| Compound | Symmetry | System | Functional | Remark | Result |
|---|---|---|---|---|---|
| HgAsP | R3m, rhombohedral | (11-20) slab, t<sub>film</sub> = 3.5 Å | HISS+SOC | - | density of states within about 0.2 eV of the Fermi level 0.373 states/eV per atom |
| Sn (tin) | - | (110)-oriented film, ~8 Å thick, outermost Sn replaced by Bi | rMS-RPBEl | - | density of states within about 0.2 eV of the Fermi level 0.451 states/eV per atom |
| Sc<sub>3</sub>Au<sub>2</sub>Ga<sub>4</sub> | C2/m, monoclinic | (001) slab, t<sub>film</sub> = 14.6 Å | HSE12s | - | density of states within about 0.2 eV of the Fermi level 0.343 states/eV per atom |
| Ag<sub>2</sub>ZnF<sub>5</sub> | Cmcm, orthorhombic | (001) slab, t<sub>film</sub> = 10.6 Å | r2SCAN+D3(BJ) | - | density of states within about 0.2 eV of the Fermi level 0.631 states/eV per atom |
| Ni<sub>3</sub>Fe | P4/nmm, tetragonal | (100) slab, t<sub>film</sub> = 7.3 Å | r2SCAN+rVV10 | - | density of states within about 0.2 eV of the Fermi level 0.858 states/eV per atom; spin polarisation near the Fermi level -61.24 %; largest spin moment on one atom 3.114 μB |
| CaCuP<sub>2</sub> | - | (100)-oriented film, thickness: approx. 10 Å, indexing: ordered cell, substitution: La for outermost Ca | GGA-PBEsol | - | density of states within about 0.2 eV of the Fermi level 0.402 states/eV per atom; spin polarisation near the Fermi level 11.92 %; largest spin moment on one atom 0.053 μB |
| TiRhCoZn | F-43m, cubic | (110) slab, t<sub>film</sub> = 4.2 Å | GGA-PBEsol | - | density of states within about 0.2 eV of the Fermi level 0.676 states/eV per atom |
| NbPt2 | I4/mmm | (110) surface, 11.9 Å film | TASK | - | density of states within about 0.2 eV of the Fermi level 0.448 states/eV per atom |
| Sc<sub>3</sub>FeIn<sub>3</sub>Ge<sub>2</sub> | P-62m, hexagonal | (10-10) slab, t<sub>film</sub> = 12.2 Å | HSE | - | density of states within about 0.2 eV of the Fermi level 0.342 states/eV per atom |
| Pt<sub>5</sub>Cu | P4/mmm, tetragonal | (110) slab, t<sub>film</sub> = 5.8 Å | HSE | doubtful | density of states within about 0.2 eV of the Fermi level 0.733 states/eV per atom |
| Ca4Ga2Al | R-3m | - | HSE | - | density of states within about 0.2 eV of the Fermi level 0.344 states/eV per atom |
| CrCo5Ga4 | P4/mmm | - | r²SCAN | - | density of states within about 0.2 eV of the Fermi level 0.448 states/eV per atom; spin polarisation near the Fermi level 30.77 %; largest spin moment on one atom 1.753 μB |
| YHfCu<sub>4</sub> | P4/mmm, tetragonal | (101) slab, t<sub>film</sub> = 9.3 Å | r²SCAN | - | density of states within about 0.2 eV of the Fermi level 0.739 states/eV per atom |
| WMo<sub>2</sub>O<sub>6</sub> | P4<sub>2</sub>/mnm, tetragonal | (100) slab, t<sub>film</sub> = 4.9 Å | r²SCAN | - | density of states within about 0.2 eV of the Fermi level 0.528 states/eV per atom |
| Ti<sub>3</sub>AsSe<sub>3</sub> | P6<sub>3</sub>/m, hexagonal | (0001) slab, t<sub>film</sub> = 8.8 Å | HSE | - | density of states within about 0.2 eV of the Fermi level 0.650 states/eV per atom |
| Zr2Sn | I4/mmm | (101) surface, 13.8 Å film | GGA-PBEsol | - | density of states within about 0.2 eV of the Fermi level 0.957 states/eV per atom |
| ZrTa4C5 | I4/mmm | (001) surface, 11.2 Å film | r2SCAN+SOC | - | density of states within about 0.2 eV of the Fermi level 0.478 states/eV per atom |
| RuPtNi<sub>2</sub>Al<sub>2</sub> | - | (110)-oriented film, ~8 Å thick, outermost Al replaced by Ag | r²SCAN | - | density of states within about 0.2 eV of the Fermi level 0.781 states/eV per atom; spin polarisation near the Fermi level -2.01 %; largest spin moment on one atom 1.654 μB |
| CrIr5 | Cmmm | (010) surface, 11.4 Å film | GGA-PBEsol | - | density of states within about 0.2 eV of the Fermi level 1.038 states/eV per atom; spin polarisation near the Fermi level 15.72 %; largest spin moment on one atom 0.966 μB |
| SrMg6La5 | - | (001) film, about 8 Å thick ({110} on the underlying cubic axes) | GGA-PBEsol | doubtful | density of states within about 0.2 eV of the Fermi level 1.356 states/eV per atom |
| Ta<sub>4</sub>NbMo<sub>5</sub> | P4/mmm, tetragonal | (110) slab, t<sub>film</sub> = 9.0 Å | GGA-PBEsol | doubtful | density of states within about 0.2 eV of the Fermi level 0.797 states/eV per atom |
| Nb2Ni2GeSi | Pmc21 | (010) surface, 21.3 Å film | GGA-PBEsol | - | density of states within about 0.2 eV of the Fermi level 0.729 states/eV per atom |
| TiWMoAl | F-43m, cubic | (110) slab, t<sub>film</sub> = 6.6 Å | SOGGA | - | density of states within about 0.2 eV of the Fermi level 0.902 states/eV per atom |
| V<sub>4</sub>Au<sub>2</sub>CN | P-3m1, trigonal | (10-10) slab, t<sub>film</sub> = 12.6 Å | HSE | - | density of states within about 0.2 eV of the Fermi level 0.552 states/eV per atom |